Simulation summary

When SnSi(PO4)2 in C2/m is calculated with r²SCAN with spin–orbit coupling, the r²SCAN bandgap including SOC is 4.69 eV. When RbTa(PO4)2 in P-3 is calculated with r²SCAN with spin–orbit coupling, the r²SCAN bandgap including SOC is 4.11 eV. When RbIn5Br6 in C2/m is calculated with r²SCAN with spin–orbit coupling, the r²SCAN bandgap including SOC is 1.76 eV. When Na3Sr3Sb2P in P-62m is calculated with r²SCAN with spin–orbit coupling, the r²SCAN bandgap including SOC is 1.52 eV.